Task: estimate the r2SCAN meta-GGA result for a neutral Ge vacancy (site 2 of 2) in Si₂CGe (space group R3m) (supercell of 32 atoms) (remark: doubtful: the average over energy may be far from the value at the Fermi level itself, and can even change the other way).
Answer: density of states within about 0.4 eV of the Fermi level 0.146 states/eV per atom

Task: estimate the DFT (PBE) result for a neutral Cu vacancy in AlCu (space group P4/mmm) (+1.5% biaxial strain in the (001) plane, 32-atom supercell).
Answer: density of states within about 0.4 eV of the Fermi level 0.300 states/eV per atom

Q: What does DFT (PBEsol) give for TaFe₂ (space group Fd3̄m)?
A: The density of states within about 0.4 eV of the Fermi level is 1.235 states/eV per atom, the spin polarisation near the Fermi level is -12.53 % and the largest spin moment on one atom is 1.344 μB.

Q: What does r2SCAN meta-GGA give for ZrTa3Si2Ge2 (space group Fmmm)?
A: The density of states within about 0.4 eV of the Fermi level is 0.409 states/eV per atom.

Task: estimate the DFT (PBEsol) result for a neutral Ni vacancy (site 6 of 8) in ordered Ni₂Ge₀.₂₅Si₀.₇₅ (space group Pm) (supercell of 24 atoms).
Answer: density of states within about 0.4 eV of the Fermi level 0.451 states/eV per atom

Q: What does DFT (PBE) give for Cd-site Ag (next to 3 S and 3 Se) in Cd₄Mg₂S₃Se₃ (space group P3̄m1) (8.33% Ag substitution) (remark: doubtful)?
A: The density of states within about 0.4 eV of the Fermi level is 0.167 states/eV per atom.

Q: What does DFT (PBE) give for Ge-site Sb (6-fold site) in PtNi₃Ge₂Si₂ (space group Amm2) (12.5% Sb substitution)?
A: The density of states within about 0.4 eV of the Fermi level is 0.341 states/eV per atom.

Q: What does DFT (PBE) give for Si-site As in ordered Si₀.₅Ge₀.₅ (space group Iba2) (6.25% As substitution)?
A: The density of states within about 0.4 eV of the Fermi level is 0.209 states/eV per atom.

Task: estimate the AM05 result for W₆MoN₇ (space group P6̄m2).
Answer: density of states within about 0.4 eV of the Fermi level 0.520 states/eV per atom

Q: What does r2SCAN meta-GGA give for Li₂AuGa (space group F4̄3m)?
A: The density of states within about 0.4 eV of the Fermi level is 0.283 states/eV per atom.

Q: What does DFT (PBEsol) give for Pd (space group I4/mmm) (under +1% of biaxial strain in the (001) plane) (remark: doubtful)?
A: The density of states within about 0.4 eV of the Fermi level is 1.597 states/eV per atom.

Q: What does PW91 give for La₃Se₂S (space group Immm)?
A: The density of states within about 0.4 eV of the Fermi level is 0.601 states/eV per atom.

Q: What does r2SCAN meta-GGA give for Cu₃Pt (space group Pm3̄m)?
A: The density of states within about 0.4 eV of the Fermi level is 0.379 states/eV per atom.

Q: What does DFT-LDA give for TiMoTe₄ (space group C2/m)?
A: The density of states within about 0.4 eV of the Fermi level is 0.733 states/eV per atom.

Task: estimate the DFT (PBEsol) result for Ga substituting for Fe in Ni3Fe (space group P4/mmm) (under +2.4% of biaxial strain in the (001) plane, 12.5% Ga).
Answer: density of states within about 0.4 eV of the Fermi level 0.866 states/eV per atom, spin polarisation near the Fermi level -53.43 %, net spin moment of the cell 33.6 μB and largest spin moment on one atom 2.849 μB

Q: What does r2SCAN meta-GGA give for a neutral P vacancy in In₂NP (space group R3m) (supercell of 28 atoms) (remark: doubtful: the average over energy may be far from the value at the Fermi level itself, and can even change the other way)?
A: The density of states within about 0.4 eV of the Fermi level is 0.085 states/eV per atom.

Q: What does LAK give for TeSe₃ (space group Im3̄m)?
A: The density of states within about 0.4 eV of the Fermi level is 0.518 states/eV per atom.

Task: estimate the DFT-LDA result for NbWSe₂Te₂ (space group P6̄m2) (remark: doubtful).
Answer: density of states within about 0.4 eV of the Fermi level 0.511 states/eV per atom

Q: What does PBE+D3(BJ) give for HfZrSe2Te2 (space group P2/m)?
A: The density of states within about 0.4 eV of the Fermi level is 0.247 states/eV per atom.

Q: What does DFT-LDA give for Fe₂Co₃Ni₃ (space group P4̄m2)?
A: The density of states within about 0.4 eV of the Fermi level is 1.049 states/eV per atom, the spin polarisation near the Fermi level is -28.87 % and the largest spin moment on one atom is 2.589 μB.

Q: What does DFT (PBE) give for a neutral Ni-on-Cu antisite in NiCu2 (space group I4/mmm) (27-atom cell)?
A: The density of states within about 0.4 eV of the Fermi level is 0.835 states/eV per atom.

Q: What does DFT (PBE) give for HfZrTa₂O₈ (space group I4̄) (remark: doubtful)?
A: The density of states within about 0.4 eV of the Fermi level is 0.608 states/eV per atom.

Q: What does DFT-LDA give for Na₃AgIn₂ (space group Fd3̄m)?
A: The density of states within about 0.4 eV of the Fermi level is 0.329 states/eV per atom.

Q: What does RPBE give for LiYAlSi2 (space group Imm2)?
A: The density of states within about 0.4 eV of the Fermi level is 0.465 states/eV per atom.